First-principles data

| Compound | Space group | System | experimental value | Theory | Calculated band gap [eV] |
|---|---|---|---|---|---|
| Hf1 Se2 | P-3m1 | start: r²SCAN | band gap 1.13 eV | GW (G0W0@r²SCAN) | 1.14 |
| Hg6 Te1 Tl2 | Fmmm | - | - | HSE06 hybrid DFT | 0.00 |